Computed values

Li₄ScNp₃S₈ in R3̄m; r2SCAN meta-GGA; density of states at the Fermi level: 0.010 per eV per atom